{"compound": "RuCu3Ga5", "space_group": "I-4m2, No. 119", "system": "at a pressure of 10 GPa", "method": "DFT (PBEsol)", "remark": "doubtful", "density of electronic states g(E) within roughly 0.2 eV on either side of the Fermi level [states/eV per atom]": 0.406}
{"compound": "TaMnNi5Rh", "space_group": "Pmmm, No. 47", "system": "-1.6% [010] uniaxial strain", "method": "DFT (PBEsol)", "density of electronic states g(E) within roughly 0.2 eV on either side of the Fermi level [states/eV per atom]": 0.775, "spin polarisation in the vicinity of the Fermi level [%]": 6.01, "highest spin moment of any atom [μ_B]": 3.291, "strain energy per atom [meV/atom]": 2.986, "tension-positive uniaxial stress [GPa]": -5.014}
{"compound": "NbFe4Rh", "space_group": "F-43m", "system": "spins up-up-down-down", "method": "DFT-LDA", "density of electronic states g(E) within roughly 0.2 eV on either side of the Fermi level [states/eV per atom]": 1.936, "highest spin moment of any atom [μ_B]": 1.140, "energy referenced to the calculation started from parallel spins [meV per Fe atom]": 113.1}
{"compound": "Ti5Cd3", "space_group": "Cmmm, No. 65", "method": "r2SCAN meta-GGA", "density of electronic states g(E) within roughly 0.2 eV on either side of the Fermi level [states/eV per atom]": 1.082, "G_Hill [GPa]": 49.47, "Hill Young's modulus EH [GPa]": 128.3, "Voigt-Reuss-Hill Poisson ratio ν_VRH": 0.297, "isotropic aggregate VP [km/s]": 5.088, "vt (polycrystal) [km/s]": 2.735}
{"compound": "V2CrB6", "space_group": "P6/mmm", "method": "MS-PBEl", "density of electronic states g(E) within roughly 0.2 eV on either side of the Fermi level [states/eV per atom]": 0.407, "spin polarisation in the vicinity of the Fermi level [%]": -3.23, "highest spin moment of any atom [μ_B]": 1.583}
{"compound": "CaPt2Au4", "space_group": "I4/mmm, No. 139", "system": "-2.4% [110] uniaxial strain", "method": "DFT-LDA", "density of electronic states g(E) within roughly 0.2 eV on either side of the Fermi level [states/eV per atom]": 0.394}
{"compound": "Ba2MgCd4Al3", "space_group": "P-4m2, No. 115", "method": "LAK", "density of electronic states g(E) within roughly 0.2 eV on either side of the Fermi level [states/eV per atom]": 0.571}
{"compound": "SrMg6Al2", "space_group": "P4/mmm, No. 123", "system": "+0.75% (001) biaxial strain", "method": "r2SCAN meta-GGA", "density of electronic states g(E) within roughly 0.2 eV on either side of the Fermi level [states/eV per atom]": 0.348, "strain energy per atom [meV/atom]": 0.619, "mean in-plane stress σ∥ (positive = tensile) [GPa]": 0.403}
{"compound": "MnNiGe", "space_group": "P63/mmc, No. 194", "method": "DFT-LDA", "density of electronic states g(E) within roughly 0.2 eV on either side of the Fermi level [states/eV per atom]": 0.644, "spin polarisation in the vicinity of the Fermi level [%]": -10.75, "highest spin moment of any atom [μ_B]": 2.261, "magnetocrystalline anisotropy energy (positive for an easy axis) [meV/atom]": 0.022, "volumetric magnetocrystalline anisotropy Kmc (positive for easy axis, negative for easy plane) [MJ/m³]": 0.306, "mL (most magnetic element) [μ_B]": 0.011}
{"compound": "post-perovskite Fe2O3", "system": "-2.4% (010) biaxial strain", "method": "r2SCAN meta-GGA", "density of electronic states g(E) within roughly 0.2 eV on either side of the Fermi level [states/eV per atom]": 0.270, "spin polarisation in the vicinity of the Fermi level [%]": 45.01, "highest spin moment of any atom [μ_B]": 4.090, "strain energy per atom [meV/atom]": 12.53, "mean in-plane stress σ∥ (positive = tensile) [GPa]": -8.509, "measured": "unstrained Fe2O3 (α, corundum, R-3c): ordered moment 5 μB (for Fe, approximate, neutron diffraction)"}
{"compound": "CoPd2PtSe6", "space_group": "R-3, No. 148", "method": "MGGAC", "density of electronic states g(E) within roughly 0.2 eV on either side of the Fermi level [states/eV per atom]": 0.469}
{"compound": "Y2FeC2", "space_group": "C2/m", "system": "no spin", "method": "r2SCAN meta-GGA", "density of electronic states g(E) within roughly 0.2 eV on either side of the Fermi level [states/eV per atom]": 0.805}
{"compound": "LaAuCu2", "space_group": "Amm2, No. 38", "method": "BLYP", "density of electronic states g(E) within roughly 0.2 eV on either side of the Fermi level [states/eV per atom]": 0.503}
{"compound": "RuNi2Ga", "space_group": "P4/mmm", "method": "HSE06 hybrid DFT", "density of electronic states g(E) within roughly 0.2 eV on either side of the Fermi level [states/eV per atom]": 0.329, "spin polarisation in the vicinity of the Fermi level [%]": -49.76, "highest spin moment of any atom [μ_B]": 1.395}
{"compound": "TiMoRu2", "space_group": "P4/mmm, No. 123", "method": "AM05", "remark": "doubtful: the average over energy may be far from the value at the Fermi level itself, and can even change the other way", "density of electronic states g(E) within roughly 0.2 eV on either side of the Fermi level [states/eV per atom]": 0.767}
{"compound": "LaIrGa5", "space_group": "P4/mmm, No. 123", "method": "r2SCAN meta-GGA", "density of electronic states g(E) within roughly 0.2 eV on either side of the Fermi level [states/eV per atom]": 0.291}